Simulation summary

When the isolated neutral Kr–Ta diatomic system (lowest electronic state found, head-on collision, by centre-of-mass energy) is calculated with scalar-relativistic r2SCAN (remark: not checked against measurements; lacks spin-orbit coupling, which matters here), the classical turning point at 1 eV is 2.341 angstrom, the classical turning point at 3 eV is 2.075 angstrom, the classical turning point at 10 eV is 1.777 angstrom, the classical turning point at 30 eV is 1.493 angstrom and the classical turning point at 100 eV is 1.187 angstrom.

When the isolated neutral Mn–Au diatomic system (lowest electronic state found, head-on collision, by centre-of-mass energy) is calculated with scalar-relativistic r2SCAN (remark: not checked against measurements), the classical turning point at 1 eV is 1.849 angstrom, the classical turning point at 3 eV is 1.764 angstrom, the classical turning point at 10 eV is 1.596 angstrom, the classical turning point at 30 eV is 1.371 angstrom, the classical turning point at 100 eV is 1.097 angstrom and the classical turning point at 300 eV is 0.868 angstrom.

When the isolated neutral C–Ca diatomic system (lowest electronic state found, head-on collision, by centre-of-mass energy) is calculated with scalar-relativistic ωB97M-V (remark: not checked against measurements), the classical turning point at 1 eV is 1.573 angstrom, the classical turning point at 3 eV is 1.407 angstrom, the classical turning point at 10 eV is 1.160 angstrom, the classical turning point at 30 eV is 0.945 angstrom, the classical turning point at 100 eV is 0.728 angstrom and the classical turning point at 300 eV is 0.522 angstrom.

We ran scalar-relativistic MP2 on the isolated neutral Br–Rb diatomic system (lowest electronic state found, head-on collision, by centre-of-mass energy) (remark: not checked against measurements) and found that its classical turning point at 1 eV is 2.076 angstrom, its classical turning point at 3 eV is 1.983 angstrom, its classical turning point at 10 eV is 1.778 angstrom, its classical turning point at 30 eV is 1.488 angstrom, its classical turning point at 100 eV is 1.149 angstrom and its classical turning point at 300 eV is 0.868 angstrom.

When the isolated neutral Cl–Lu diatomic system (lowest electronic state found, head-on collision, by centre-of-mass energy) is calculated with scalar-relativistic ωB97M-V (remark: not checked against measurements), the classical turning point at 1 eV is 1.739 angstrom, the classical turning point at 3 eV is 1.683 angstrom, the classical turning point at 10 eV is 1.546 angstrom, the classical turning point at 30 eV is 1.338 angstrom, the classical turning point at 100 eV is 1.057 angstrom and the classical turning point at 300 eV is 0.817 angstrom.

We ran scalar-relativistic r2SCAN on an isolated pair of neutral Sc atoms (lowest electronic state found, head-on collision, by centre-of-mass energy) (remark: not checked against measurements) and found that its classical turning point at 1000 eV is 0.4826 angstrom and its classical turning point at 3000 eV is 0.3208 angstrom.

We ran scalar-relativistic LDA on the isolated neutral F–Cs diatomic system (lowest electronic state found, head-on collision, by centre-of-mass energy) (remark: not checked against measurements) and found that its classical turning point at 1000 eV is 0.4916 angstrom and its classical turning point at 3000 eV is 0.3247 angstrom.

When an isolated pair of neutral V and Pt atoms (lowest electronic state found, head-on collision, by centre-of-mass energy) is calculated with scalar-relativistic CCSD(T) (remark: not checked against measurements; lacks spin-orbit coupling, which matters here), the classical turning point at 3 eV is 1.593 angstrom, the classical turning point at 10 eV is 1.468 angstrom, the classical turning point at 30 eV is 1.297 angstrom and the classical turning point at 100 eV is 1.070 angstrom.

When the isolated neutral C–Mo diatomic system (lowest electronic state found, head-on collision, by centre-of-mass energy) is calculated with scalar-relativistic MP2 (remark: not checked against measurements), the classical turning point at 1 eV is 1.279 angstrom, the classical turning point at 3 eV is 1.240 angstrom, the classical turning point at 10 eV is 1.146 angstrom, the classical turning point at 30 eV is 1.005 angstrom, the classical turning point at 100 eV is 0.808 angstrom and the classical turning point at 300 eV is 0.606 angstrom.

When the isolated neutral P–Y diatomic system (lowest electronic state found, head-on collision, by centre-of-mass energy) is calculated with scalar-relativistic MP2 (remark: not checked against measurements), the classical turning point at 3000 eV is 0.3488 angstrom.

When the isolated neutral Al–Mn diatomic system (lowest electronic state found, head-on collision, by centre-of-mass energy) is calculated with scalar-relativistic MP2 (remark: not checked against measurements; less sure, as one determinant describes the pair poorly), the classical turning point at 30 eV is 1.154 angstrom and the classical turning point at 100 eV is 0.896 angstrom.

We ran scalar-relativistic Hartree-Fock on the isolated neutral Cl–Ca diatomic system (lowest electronic state found, head-on collision, by centre-of-mass energy) (remark: not checked against measurements) and found that its classical turning point at 1 eV is 1.840 angstrom, its classical turning point at 3 eV is 1.761 angstrom, its classical turning point at 10 eV is 1.578 angstrom, its classical turning point at 30 eV is 1.308 angstrom, its classical turning point at 100 eV is 0.973 angstrom and its classical turning point at 300 eV is 0.717 angstrom.

When the isolated neutral V–Ge diatomic system (lowest electronic state found, head-on collision, by centre-of-mass energy) is calculated with scalar-relativistic LDA (remark: not checked against measurements), the classical turning point at 1000 eV is 0.531 angstrom and the classical turning point at 3000 eV is 0.3733 angstrom.

When the isolated neutral O–Tc diatomic system (lowest electronic state found, head-on collision, by centre-of-mass energy) is calculated with scalar-relativistic LDA (remark: not checked against measurements), the classical turning point at 1 eV is 1.235 angstrom, the classical turning point at 3 eV is 1.205 angstrom, the classical turning point at 10 eV is 1.126 angstrom, the classical turning point at 30 eV is 0.998 angstrom, the classical turning point at 100 eV is 0.815 angstrom and the classical turning point at 300 eV is 0.639 angstrom.

We ran scalar-relativistic LDA on the isolated neutral Ca–Co diatomic system (lowest electronic state found, head-on collision, by centre-of-mass energy) (remark: not checked against measurements) and found that its classical turning point at 1 eV is 1.458 angstrom, its classical turning point at 3 eV is 1.396 angstrom, its classical turning point at 10 eV is 1.272 angstrom, its classical turning point at 30 eV is 1.107 angstrom, its classical turning point at 100 eV is 0.885 angstrom and its classical turning point at 300 eV is 0.690 angstrom.

When the isolated neutral Sc–W diatomic system (lowest electronic state found, head-on collision, by centre-of-mass energy) is calculated with scalar-relativistic ωB97M-V (remark: not checked against measurements), the classical turning point at 300 eV is 0.840 angstrom, the classical turning point at 1000 eV is 0.617 angstrom and the classical turning point at 3000 eV is 0.4401 angstrom.